Calculated properties

| formula | case | theory | remark | result |
|---|---|---|---|---|
| gas-phase ligand exchange Mo((CH3)3CN)2(N(CH3)2)2 + SiH(CH3)3 → MoH((CH3)3CN)2(N(CH3)2) + Si(CH3)3(N(CH3)2) | - | PW6B95-D3(BJ)//ωB97X-D3(BJ) | not checked against measurements | activation enthalpy ΔH‡ at 298 K for the singlet pathway from isolated reactants 52.8 kJ/mol |
| SiHCl₂F + HF → SiHClF₂ + HCl (gas-phase protonolysis) | - | ωB97M-V//ωB97X-D3(BJ) | this method missed its lab check on activation energies | activation enthalpy ΔH‡ at 298 K for the singlet pathway from isolated reactants 97.2 kJ/mol |
| gas-phase Ir(EtCp)(CO)_2 + NH₂ ⟶ Ir(cyclo[C(CH₂CH₂)CHCHCHCH])(CO)₂ + NH₃ | - | ωB97M-V//ωB97X-D3(BJ) | this method missed its lab check on activation energies | enthalpy barrier at 298 K with respect to the free reactants on the doublet potential energy surface 28.9 kJ/mol |
| gas-phase ligand exchange Ni(dmap)2 + SiH(CH3)3 → NiH(dmap) + Si(CH3)3(OCH(CH2N(CH3)2)(CH3)) | dmap: 1-dimethylamino-2-propoxide | PW6B95-D3(BJ)//ωB97X-D3(BJ) | not checked against measurements; the saddle lies below the separated products | ΔH‡(298 K) relative to separated reactants on the triplet surface 38.2 kJ/mol |
| gas-phase Ir(Me-amd)(CO)₂ + CH₃ -> Ir(CH₃NC(CH₂)NCH₃)(CO)₂ + CH₄ | Me-amd: N,N'-dimethylacetamidinate | r2SCAN-D4//ωB97X-D3(BJ) | the same calculation in ωB97M-V missed its lab check on activation energies | enthalpy barrier at 298 K with respect to the free reactants on the doublet potential energy surface 21.8 kJ/mol |
| Nb(OH)Cl₄ + H₂O → Nb(OH)₂Cl₃ + HCl (gas-phase protonolysis) | - | CCSD(T)//ωB97X-D3(BJ) | the same calculation in ωB97M-V missed its lab check on activation energies; its basis overbinds saddles with such heavy atoms, so the barrier is probably too low | activation enthalpy ΔH‡ at 298 K for the singlet pathway from isolated reactants 6.5 kJ/mol |
| the gas-phase ligand exchange SiH2ICH2CH3 + Zn(C2H5)2 → SiH2(CH2CH3)2 + Zn(C2H5)I | - | PBE0-D3(BJ)//ωB97X-D3(BJ) | not checked against measurements | activation enthalpy ΔH‡ at 298 K for the singlet pathway from isolated reactants 69.4 kJ/mol |
| gas-phase abstraction Cu(CH3NC(CH3)NCH3) + NH₂ → Cu(CH₃NC(CH₂)NCH₃) + NH₃ | Me-amd: N,N'-dimethylacetamidinate | PBE0-D3(BJ)//ωB97X-D3(BJ) | the same calculation in ωB97M-V missed its lab check on activation energies | enthalpy barrier at 298 K with respect to the free reactants on the doublet potential energy surface -29.0 kJ/mol |
| RhClF₅ + HCl → RhCl₂F₄ + HF (gas-phase protonolysis) | - | ωB97M-V//ωB97X-D3(BJ) | this method missed its lab check on activation energies | ΔH‡ for the quartet channel at T = 298 K referenced to the isolated reactants -36.7 kJ/mol |
| gas-phase protolysis Pt(MeCp)(CH3)2(NH2) + NH3 → Pt(MeCp)(CH3)(NH2)2 + CH4 | - | ωB97M-V//ωB97X-D3(BJ) | this method missed its lab check on activation energies | activation enthalpy ΔH‡ at 298 K for the singlet pathway from isolated reactants 180.9 kJ/mol |
| Hf(NH₂)Cl₃ + NH₃ → Hf(NH₂)₂Cl₂ + HCl (gas-phase protonolysis) | - | r2SCAN-D4//ωB97X-D3(BJ) | the same calculation in ωB97M-V missed its lab check on activation energies; the saddle lies below the separated products | activation enthalpy ΔH‡ at 298 K for the singlet pathway from isolated reactants 78.2 kJ/mol |
| the gas-phase addition Mo((CH3)3CN)2Cl2 + Si2H6 → Mo(SiH3NC(CH3)3)((CH3)3CN)(SiH3)Cl2 | - | PW6B95-D3(BJ)//ωB97X-D3(BJ) | not checked against measurements | activation enthalpy ΔH‡ at 298 K for the singlet pathway from isolated reactants 89.8 kJ/mol |
| Ta(CH₃O)₄(HCHO) + CH₄ abstraction channel of the gas-phase Ta(CH₃O)₅ + CH₃ reaction | - | PBE0-D3(BJ)//ωB97X-D3(BJ) | the same calculation in ωB97M-V missed its lab check on activation energies | enthalpy barrier at 298 K with respect to the free reactants on the doublet potential energy surface 23.3 kJ/mol |
| MoO₂(OH)Br + H₂O → MoO₂(OH)₂ + HBr (gas-phase protonolysis) | - | r2SCAN-D4//ωB97X-D3(BJ) | the same calculation in ωB97M-V missed its lab check on activation energies | activation enthalpy ΔH‡ at 298 K for the singlet pathway from isolated reactants 31.9 kJ/mol |
| the gas-phase abstraction YCl3 + SiCl3 → YCl2 + SiCl4 | - | ωB97M-V//ωB97X-D3(BJ) | this method missed its lab check on activation energies; the saddle lies below the separated products | enthalpy barrier at 298 K with respect to the free reactants on the doublet potential energy surface -44.3 kJ/mol |
| SiH₂I₂ + BBr₃ → SiHBrI₂ + BHBr₂ (gas-phase ligand exchange) | - | r2SCAN-D4//ωB97X-D3(BJ) | not checked against measurements | activation enthalpy ΔH‡ at 298 K for the singlet pathway from isolated reactants 69.5 kJ/mol |
| Nb(CH₃)₃Cl₂ + CH₃OH → Nb(CH₃O)(CH₃)₃Cl + HCl (gas-phase protonolysis) | - | r2SCAN-D4//ωB97X-D3(BJ) | the same calculation in ωB97M-V missed its lab check on activation energies | activation enthalpy ΔH‡ at 298 K for the singlet pathway from isolated reactants 5.0 kJ/mol |
| the gas-phase protolysis TaH2Cp2Cl + HCl → TaHCp2Cl2 + H2 | - | r2SCAN-D4//ωB97X-D3(BJ) | the same calculation in ωB97M-V missed its lab check on activation energies | activation enthalpy ΔH‡ at 298 K for the singlet pathway from isolated reactants 44.2 kJ/mol |
| gas-phase abstraction W((CH3)3CN)2(N(CH3)2)2 + CH3 → W((CH3)3CN)2(CH3NCH2)(N(CH3)2) + CH4 | - | r2SCAN-D4//ωB97X-D3(BJ) | the same calculation in ωB97M-V missed its lab check on activation energies | enthalpy barrier at 298 K with respect to the free reactants on the doublet potential energy surface 15.2 kJ/mol |
| TiI₄ + CH₃SH → Ti(CH₃S)I₃ + HI (gas-phase protonolysis) | - | PBE0-D3(BJ)//ωB97X-D3(BJ) | the same calculation in ωB97M-V missed its lab check on activation energies | activation enthalpy ΔH‡ at 298 K for the singlet pathway from isolated reactants 55.3 kJ/mol |
| protolysis reaction Al(CH₃)₂Cl(g) + (CH₃)₃CNH₂(g) → Al((CH₃)₃CNH)(CH₃)Cl(g) + CH₄(g) | - | r2SCAN-D4//ωB97X-D3(BJ) | the same calculation in ωB97M-V missed its lab check on activation energies | activation enthalpy ΔH‡ at 298 K for the singlet pathway from isolated reactants -7.9 kJ/mol |
| SiH₃OCH₃ + H₂ → SiH₄ + CH₃OH (gas-phase protonolysis) | - | PBE0-D3(BJ)//ωB97X-D3(BJ) | the same calculation in ωB97M-V missed its lab check on activation energies | activation enthalpy ΔH‡ at 298 K for the singlet pathway from isolated reactants 196.0 kJ/mol |
| reaction RuOF₄(g) + SiHCl₃(g) → RuO(SiCl₃)F₃(g) + HF(g) | - | PBE0-D3(BJ)//ωB97X-D3(BJ) | not checked against measurements | activation enthalpy ΔH‡ at 298 K for the singlet pathway from isolated reactants 126.2 kJ/mol |
| gas-phase oxidative addition Ir(acac)(cod) + N2H4 → Ir(acac)(NH2)2(cod) | acac: acetylacetonate, cod: 1,5-cyclooctadiene | ωB97M-V//ωB97X-D3(BJ) | this method missed its lab check on activation energies; spin-contaminated | activation enthalpy ΔH‡ at 298 K for the singlet pathway from isolated reactants 182.2 kJ/mol |
| gas-phase reaction MoO2(acac)2 + SiH3NHSiH3 → MoO2(N(SiH3)2)(acac) + Hacac | second reactant: a molecular model of an imide bridge; surface modeled: silicon nitride; Hacac: acetylacetone (enol), acac: acetylacetonate | PW6B95-D3(BJ)//ωB97X-D3(BJ) (ωB97X-V for some structures) | not checked against measurements; the saddle lies below the separated products | activation enthalpy ΔH‡ at 298 K for the singlet pathway from isolated reactants 20.7 kJ/mol |
| gas-phase protolysis Ru(Me-amd)2(CO)2 + (CH3)2NNH2 → Ru(CH3N(CH3)NH)(Me-amd)(CO)2 + HMe-amd | HMe-amd: N,N'-dimethylacetamidine, Me-amd: N,N'-dimethylacetamidinate | PBE0-D3(BJ)//ωB97X-D3(BJ) | the same calculation in ωB97M-V missed its lab check on activation energies; the saddle lies below the separated products | activation enthalpy ΔH‡ at 298 K for the singlet pathway from isolated reactants -34.7 kJ/mol |
| BCl₃ + CH₃SH → BCl₂SCH₃ + HCl (gas-phase protonolysis) | - | ωB97M-V//ωB97X-D3(BJ) | this method missed its lab check on activation energies | activation enthalpy ΔH‡ at 298 K for the singlet pathway from isolated reactants 66.4 kJ/mol |
| WO₂Cl₂ + CH₃SH → WO₂(CH₃S)Cl + HCl (gas-phase protonolysis) | - | CCSD(T)//ωB97X-D3(BJ) | the same calculation in ωB97M-V missed its lab check on activation energies; its basis overbinds saddles with such heavy atoms, so the barrier is probably too low | activation enthalpy ΔH‡ at 298 K for the singlet pathway from isolated reactants 50.3 kJ/mol |
| the gas-phase addition WOF4 + BCl3 → W(BCl2O)ClF4 | - | CCSD(T)//ωB97X-D3(BJ) | not checked against measurements; its basis overbinds saddles with such heavy atoms, so the barrier is probably too low | activation enthalpy ΔH‡ at 298 K for the singlet pathway from isolated reactants 53.3 kJ/mol |
| the gas-phase protolysis WOCl4 + CH3C(O)OH → WO(CH3C(O)O)Cl3 + HCl | - | PW6B95-D3(BJ)//ωB97X-D3(BJ) | the same calculation in ωB97M-V missed its lab check on activation energies | activation enthalpy ΔH‡ at 298 K for the singlet pathway from isolated reactants -13.7 kJ/mol |
| WHBr₄ + SiH₄ → WH₂Br₃ + SiH₃Br (gas-phase ligand exchange) | - | r2SCAN-D4//ωB97X-D3(BJ) (ωB97X-V for some structures) | not checked against measurements; strong spin-orbit coupling is left out | enthalpy barrier at 298 K with respect to the free reactants on the doublet potential energy surface 48.3 kJ/mol |
| GaH(CH₃)₂ + SiH₄ → GaH₂(CH₃) + SiH₃CH₃ (gas-phase ligand exchange) | - | ωB97M-V//ωB97X-D3(BJ) | not checked against measurements | activation enthalpy ΔH‡ at 298 K for the singlet pathway from isolated reactants 113.8 kJ/mol |